| Crystal | Symmetry | Method | Remark | Result |
|---|---|---|---|---|
| CoCr4MgO8 | I-4m2, tetragonal | hybrid DFT (HSE06) | - | theoretical minimum direct band gap 4.47 eV |
| HfMgZr | I4mm, tetragonal | DFT (r2SCAN) | - | real relative permittivity (n² − k²) at 633 nm -0.79; ε″(633 nm) 28 |
| Cu4Ga4Hf3 | Immm, orthorhombic | DFT (r2SCAN) | - | imaginary dielectric function ε2 (interband only) at 0.5 eV 46; imaginary dielectric function ε2 (interband only) at 0.75 eV 41; imaginary dielectric function ε2 (interband only) at 1 eV 32; imaginary dielectric function ε2 (interband only) at 1.25 eV 32; imaginary dielectric function ε2 (interband only) at 1.5 eV 24; imaginary dielectric function ε2 (interband only) at 2 eV 19 |
| Sc3ZrSi8 | Pmm2 | DFT (r2SCAN) | - | closest Si–Si contact distance 2.35 Å; minimum Sc–Si interatomic distance 2.71 Å; minimum Zr–Si interatomic distance 2.74 Å |
| CoNiScZn | F-43m, cubic | DFT (r2SCAN) | - | Fermi-level density of states 0.32 per eV per atom |
| C15H19ClN2Pd | P-1, triclinic | r²SCAN+rVV10 | - | E above hull 165 meV/atom; E_coh 4.70 eV/atom; ρ_calc 1.71 g/cm³ |
| Ge2HfNbSb2 | P4mm, tetragonal | DFT (r2SCAN) | - | G-modulus 84.4 GPa; elastic modulus 205 GPa; lateral contraction ratio ν 0.21; ρ_calc 9.18 g/cm³; bulk modulus under hydrostatic loading 119 GPa; universal anisotropy index A^U 0.15 |
| Ba2Mg12Ga7 | P-3 | DFT (r2SCAN) | - | average Bader charge of Ba 1.15 e; average Bader charge of Mg 1.39 e; average Bader charge of Ga -2.72 e |
| PbPuSe4Tl2 | P2/m, monoclinic | r²SCAN+rVV10 | - | minimum Pu–Se interatomic distance 2.81 Å; minimum Pb–Se interatomic distance 3.04 Å; minimum Tl–Se interatomic distance 3.19 Å |
| Pt4Sn4Sr3 | I-43m, cubic | DFT (r2SCAN) | - | ⟨V_Bader⟩(Sr) 21.3 Å^3; ⟨V_Bader⟩(Pt) 32.8 Å^3; ⟨V_Bader⟩(Sn) 23.0 Å^3 |
| BiO4Ru | Cmcm, orthorhombic | DFT (r2SCAN) | - | electron effective mass along a 1.1 mₑ; electron effective mass along the c axis 2.9 mₑ; electron effective mass along [010] 6.9 mₑ |
| La2NiAuC | P4/mmm | DFT (r2SCAN) | - | imaginary dielectric function ε2 (interband only) at 0.5 eV 40; imaginary dielectric function ε2 (interband only) at 0.75 eV 29; imaginary dielectric function ε2 (interband only) at 1 eV 23; imaginary dielectric function ε2 (interband only) at 1.25 eV 21; imaginary dielectric function ε2 (interband only) at 1.5 eV 18; imaginary dielectric function ε2 (interband only) at 2 eV 15 |
| NpSb2 | Cmce, orthorhombic | r²SCAN+rVV10 | - | formation enthalpy -0.69 eV/atom |
| O12P3Zr2 | R-3c, rhombohedral | DFT (r2SCAN) | - | ⟨V_Bader⟩(Zr) 10.0 Å^3; ⟨V_Bader⟩(P) 2.8 Å^3; ⟨V_Bader⟩(O) 17.3 Å^3 |
| PaNi2H6 | P6/mmm | DFT (r2SCAN) | - | Pa 6d projected DOS at the Fermi level (states/eV per Pa atom) 0.16; Pa 5f projected DOS at the Fermi level (states/eV per Pa atom) 1.21; Ni 3d projected DOS at the Fermi level (states/eV per Ni atom) 0.23; H 1s projected DOS at the Fermi level (states/eV per H atom) 0.017 |
| As2CdCsPb | C2/m, monoclinic | r²SCAN+rVV10 | - | EFG tensor eigenvalue Vzz for Pb 13.2 ×10²¹ V/m²; electric field gradient asymmetry η at the lead nucleus 0.84 |
| As3BaSi | P1, triclinic | r²SCAN+rVV10 | - | C24 6.8 GPa; C25 2.8 GPa; C26 -4.2 GPa; C34 2.6 GPa; C35 -1.4 GPa; C36 -1.0 GPa |
| CoS6F2 | P-1 | r²SCAN+rVV10 | - | mean atomic spin moment of cobalt including its induced spin density 3 Bohr magnetons |
| In2SnTe4Th | P2/m, monoclinic | r²SCAN+rVV10 | - | E(VB) − E(VB−1) 1.02 eV |
| Ca3HfPt4 | P4/mmm, tetragonal | DFT (r2SCAN) | - | ħω_p (intraband, unscreened) 4.40 eV; minimum unscreened plasma energy over polarizations 3.31 eV; energy of the lowest plasmon mode 11.03 eV; plasmonic quality factor −ε1/ε2 at 633 nm 0.92; absorptance averaged over the solar spectrum in the opaque limit 33 %; visible light transmittance of a 10 nm film 38 % |
| AgF5Pt | C2/c, monoclinic | hybrid DFT (HSE06) | - | theoretical energy gap 1.75 eV |
| V2PdPt | Cmmm | DFT (r2SCAN) | metallic, and in good metals electrons carry most of the heat | B/G ratio 1.91; speed of sound (longitudinal) 5.27 km s⁻¹; S-wave velocity VS 2.93 km s⁻¹; mean sound velocity vm 3.26 km s⁻¹; characteristic Debye temperature Θ 401 K; amorphous limit of the lattice thermal conductivity 1.1 W/m·K |
| FeTeSe | Pmn21 | DFT (r2SCAN) | - | magnetic moment 0.00 Bohr magnetons per atom |
| Ca2CrO8Ta2 | P-1, triclinic | r²SCAN+U | - | E above hull 135 meV/atom; ρ_calc 6.25 g/cm³; formation energy E_f calculated with spin–orbit coupling (SOC) -3.070 eV/atom |
| CuHgI6Tl2 | C2/m, monoclinic | r²SCAN+rVV10 | - | magnetic moment 0.00 Bohr magnetons per atom |
| PPt2 | Cmc2_1, orthorhombic | DFT (r2SCAN) | - | average Bader charge of Pt -0.16 e; average Bader charge of P 0.32 e |
| AsBi2SY4 | P2/m, monoclinic | r²SCAN+rVV10 | - | G-modulus 46.6 GPa; elastic modulus 115 GPa; lateral contraction ratio ν 0.24; ρ_calc 6.84 g/cm³; bulk modulus under hydrostatic loading 73.1 GPa; universal anisotropy index A^U 0.81 |
| Ba7In(BO3)6 | R-3 | DFT (r2SCAN) | - | magnetic moment 0.03 Bohr magnetons per atom |
| Ag2F8RhTl | P2/m, monoclinic | DFT (r2SCAN) | - | electron effective mass along a direction 5° from [101] 0.60 mₑ; electron effective mass along [10−1] 1.2 mₑ; electron effective mass along [010] 1.4 mₑ |
| Ba2Gd(CO3)2F3 | Pbcn | DFT (r2SCAN) | - | unsigned quadrupole coupling constant (QCC) of Gd 96.7 MHz; maximum gadolinium nuclear quadrupole resonance (NQR) frequency 50.7 MHz; EFG tensor eigenvalue Vzz for C 2.96 ×10²¹ V/m²; electric field gradient asymmetry η at the carbon nucleus 0.10 |
| SeSnSrTe | Pmm2, orthorhombic | r²SCAN+rVV10 | - | B/G ratio 1.96; speed of sound (longitudinal) 3.41 km s⁻¹; S-wave velocity VS 1.88 km s⁻¹; mean sound velocity vm 2.09 km s⁻¹; characteristic Debye temperature Θ 194 K; amorphous limit of the lattice thermal conductivity 0.39 W/m·K |
| Al9Pt3Y | R32, rhombohedral | DFT (r2SCAN) | - | Y 4d orbital occupancy per atom 2.4; yttrium 4d band centre (filled states only, Fermi level at zero) -2.51 eV; Pt 5d orbital occupancy per atom 9.0; platinum 5d band centre (filled states only, Fermi level at zero) -4.86 eV; Al 3p orbital occupancy per atom 2.2; aluminum 3p band centre (filled states only, Fermi level at zero) -3.87 eV |